Simulation summary

amorphous In-Ga oxide (In:Ga = 1:5), Ga atom (bonded to 5 O; 2.97 Å from the defect) at interstitial H (charge +1; as a hydroxyl; nearest metals Ga at 2.3 Å, Ga at 2.5 Å, Ga at 2.6 Å, Ga at 3.0 Å and Ga at 3.2 Å)
functional: HSE06 on r2SCAN geometries
remark: such values missed their lab check; a learned potential made the glass
⁷¹Ga C_Q: -6.0 MHz

amorphous Ga-Zn oxide (Ga:Zn = 5:1), Ga atom (bonded to 4 O at 1.82 to 1.90 Å) (the higher in coupling of 2 such), defect-free, quenched sample 5
functional: LAK on r2SCAN geometries
remark: such values missed their lab check; a learned potential made the glass
⁷¹Ga C_Q: 18.1 MHz

amorphous In-Ga-Zn oxide (In:Ga:Zn = 2:3:1), Ga atom (bonded to 4 O at 1.84 to 1.88 Å), defect-free, quenched sample 8
functional: r2SCAN with semicore states
remark: such values missed their lab check; a learned potential made the glass
⁷¹Ga C_Q: 12.5 MHz

amorphous gallium-zinc oxide (2:1 Ga:Zn), Ga atom (with a share of the trapped electrons; neighbours O at 1.91, 1.93 and 1.94 Å; nearest metal Zn at 2.37 Å; 4.08 Å from the defect) at an O vacancy holding one H (charge -1; as H on metal; the missing O was bonded to 2 Ga and 2 Zn; nearest metals Ga at 1.6 Å, Ga at 2.1 Å, Zn at 2.4 Å, Zn at 3.3 Å and Zn at 3.4 Å)
functional: LAK on r2SCAN geometries
remark: such values missed their lab check; a learned potential made the glass; metals trap two of the electrons; includes a lasting rearrangement of the glass
⁷¹Ga C_Q: -31.9 MHz
asymmetry parameter of the nuclear quadrupole interaction: 0.48

amorphous In-Ga oxide (In:Ga = 1:2), Ga atom (bonded to 4 O; 2.91 Å from the defect) at an O vacancy holding two H (charge +2; as one H on metal and a hydroxyl; the missing O was bonded to 2 In and 1 Ga; nearest metals Ga at 1.9 Å, In at 2.3 Å, In at 2.4 Å, In at 3.4 Å and Ga at 3.5 Å)
functional: r²SCAN
remark: such values missed their lab check; a learned potential made the glass; includes a lasting rearrangement of the glass
⁷¹Ga C_Q: 8.1 MHz
asymmetry parameter of the nuclear quadrupole interaction: 0.74

amorphous Ga2O3, Ga atom (bonded to 4 O; 3.46 Å from the defect) at an O vacancy (charge 0; the missing O was bonded to 4 Ga; nearest metals Ga at 1.2 Å, Ga at 1.7 Å, Ga at 2.2 Å, Ga at 2.5 Å and Ga at 3.5 Å)
functional: HSE06 on r2SCAN geometries
remark: such values missed their lab check; a learned potential made the glass; the sign means little, as η is near 1
⁷¹Ga C_Q: -8.6 MHz

amorphous indium-gallium oxide (1:1 In:Ga), Ga atom (bonded to 4 O at 1.83 to 1.88 Å) (the lower in coupling of 2 such), defect-free quenched configuration #6
functional: r2SCAN with semicore states
remark: such values missed their lab check; a learned potential made the glass
⁷¹Ga C_Q: 23.8 MHz

amorphous Ga-Zn oxide (Ga:Zn = 1:1), Ga atom (bonded to 5 O at 1.86 to 2.08 Å), defect-free, quenched sample 4
functional: LAK on r2SCAN geometries
remark: such values missed their lab check; a learned potential made the glass
⁷¹Ga C_Q: 7.0 MHz